Calculated properties

Crystal  Space group  System  Method  Remark  Result
(101)-oriented alpha-cristobalite SiO₂ with 4.9 Q3 Si-OH surface sites per nm²  -  band of the C-C stretch of CH3 bonded to C (mixed with the rock of CH3 bonded to C; the lower in wavenumber of 2 such; 4 modes per cell) at the reacting site after the step O-H* + Hf(NEt2)4 → O-Hf(NEt2)3* + HNEt2, simulation cell of 1.6 nm²  DFT-PBEsol  such values missed their lab check in r2SCAN+rVV10; the product may have lower forms  intensity-weighted band centre (harmonic) 896 cm⁻¹
amorphous Si₃N₄ with 4.3 NH₂/nm² and 4.3 NH/nm²  -  band of the antisymmetric Si-N stretch of N bonded to three Si (mixed with the skeletal bend at Si bonded to four N and Si; one mode per cell) at the reacting site after the step N-H* + SiMe3(NMe2) → N-SiMe3* + HNMe2, simulation cell of 1.2 nm²  DFT-PBEsol  such values missed their lab check in r2SCAN+rVV10; one small patch, and a learned potential made the glass; the product may have lower forms  band position (harmonic approximation) 1061 cm⁻¹
adsorbate-free Si(001)-(2x1)  -  band of the wag of SnH2 bonded to Ge (one mode per cell) at the reacting site after the step SnH4(g) → SnH3* + H* (at neighbouring atoms of two dimers in one row (bare Si and bare Ge)), simulation cell of 2.4 nm²  r2SCAN+rVV10  the product may have lower forms  band position (harmonic approximation) 440 cm⁻¹; vibrational wavenumber in the harmonic approximation with hydrogen exchanged for deuterium 315 cm⁻¹
p(2×2) buckled-dimer reconstruction of clean Ge(100)  -  gain peak (mostly the C-C stretch of CH3 bonded to C) in the infrared difference spectrum (after less before, reacting groups only, field normal to the surface, 20 cm-1 line width) of the step Hf(NEtMe)4 → Hf(NEtMe)3* + NEtMe*, simulation cell of 1.3 nm²  r2SCAN+rVV10  the product may have lower forms  band position (harmonic approximation) 1043 cm⁻¹
gallium(III) nitride  -  boron-on-gallium substitution next to a manganese-on-gallium substitution, charge +1, C1 symmetry, local vibrational mode: the 10th highest of 10, in a phonon gap  DFT (r2SCAN)  its lab check passed, but had no case like this  harmonic wavenumber ν̃ 417 cm⁻¹; harmonic LVM frequency for ¹⁰B instead of ¹¹B at the defect B site 420 cm⁻¹; mode wavenumber in the harmonic approximation (one N 1.67 Å from the defect's B labelled as ¹⁵N rather than ¹⁴N) 410 cm⁻¹
pristine Ru(0001)  -  band of the bend of CH bonded to two C and Ru (mixed with the C-C stretch of CH bonded to two C and Ru; the highest in wavenumber of 7 such; 2 modes per cell) at the reacting site after the step RuCp2 → Ru(C5H5)* + C5H5*, simulation cell of 1.0 nm²  DFT-PBEsol  such values missed their lab check in r2SCAN+rVV10; the product may have lower forms  intensity-weighted band centre (harmonic) 1401 cm⁻¹
hydroxylated α-Al2O3(0001), with 15.3 bridging OH per nm²  -  gain peak (mostly the O-H stretch of hydrogen-bonded OH bonded to two Al; the lower in wavenumber of 2 such) in the infrared difference spectrum (after less before, reacting groups only, field normal to the surface, 20 cm-1 line width) of the step O-H* + (O)2MoF4* → (O)3MoF3* + HF (earlier: MoF6 binds at O-H and loses F as HF, then the grafted group loses F as HF to another O-H), 1.4 nm² cell  r2SCAN+rVV10  such values missed their lab check in r2SCAN+rVV10; the product may have lower forms  band position (harmonic approximation) 3564 cm⁻¹
pristine Mo(110)  -  band of the skeletal bend at CH bonded to two C and Ru (the lower in wavenumber of 2 such; 2 modes per cell) at the reacting site after the step RuCp2 → Ru(C5H5)* + C5H5*, simulation cell of 1.1 nm²  r2SCAN+rVV10  such values missed their lab check in r2SCAN+rVV10; the product may have lower forms  intensity-weighted band centre (harmonic) 586 cm⁻¹; vibrational wavenumber in the harmonic approximation with hydrogen exchanged for deuterium 518 cm⁻¹
aluminium nitride  -  boron-on-aluminum substitution next to an yttrium-on-aluminum substitution, charge +1, Cs symmetry, local vibrational mode: the 2nd highest of 2  DFT (r2SCAN)  -  harmonic wavenumber ν̃ 964 cm⁻¹; harmonic LVM frequency for ¹⁰B instead of ¹¹B at the defect B site 992 cm⁻¹
a-HfO₂ with 6.7 surface OH sites per nm²  -  band of the Hf-O stretch of OH bonded to two Hf (mixed with the Hf-Cl stretch of Cl bonded to Hf; the lower in wavenumber of 2 such; one mode per cell) at the reacting site after the step O-HfCl3* + H2O → O-HfCl2(OH)* + HCl (earlier: HfCl4 binds at O-H and loses Cl as HCl), simulation cell of 1.2 nm²  rev-vdW-DF2  such values missed their lab check in r2SCAN+rVV10; one small patch, and a learned potential made the glass; the product may have lower forms; less sure, as it couples to atoms that were held  band position (harmonic approximation) 333 cm⁻¹
cubic Sc2O3  Ia-3  Al on Sc's site next to a vacancy of Sc, charge 0, C1 symmetry, local vibrational mode: the 2nd highest of 2 found about its light atoms, mostly of atoms other than the defect's Al and O  DFT (r2SCAN)  its lab check passed, but had no case like this; may lie within the host's longitudinal optical band  harmonic wavenumber ν̃ 725 cm⁻¹; ¹⁸O-labelled mode wavenumber in the harmonic approximation (label replacing one ¹⁶O at 1.81 Å from the Al of the defect) 715 cm⁻¹
cubic yttrium(III) oxide  Ia-3  germanium-on-yttrium substitution next to a silicon-on-yttrium substitution, charge -2, C1 symmetry, local vibrational mode: the 2nd highest of 3, mainly a stretch of O-Si  RPBE at r2SCAN's lattice  its lab check passed, but had no case like this  harmonic wavenumber ν̃ 739 cm⁻¹